formula; system; functional; d(Al–H) of the forming bond [Å]; Al–H Mayer bond order (forming bond)
transition state of the gas-phase ligand exchange MoHCp(CO)3 + AlCl3 → MoCpCl(CO)3 + AlHCl2; on the singlet potential energy surface; ωB97X-D3(BJ); 1.61; 0.67